Computed values

[rev-vdW-DF2] ZrP2O6H2 in P-3m1, on the lattice of ZrP2O6F2: computed band gap = 4.30 eV